compound, case, theory, remark, segregation energy from the film's middle (negative if favorable) [eV per Sr]
vacuum-separated Hf0.5Zr0.5O2 (-111) slab containing 6 cation layers and constructed from the monoclinic structure (space group P21/c), "Hf and Zr in alternate planes, bare, doped with 1 Sr for Hf and 1 O vacancy per 44 Å² cell, dopants in the second cation layer", PBEsol on r²SCAN+rVV10 geometries, the same calculation in r2SCAN+rVV10 missed its lab check; includes a move of the O vacancy to the surface, -0.750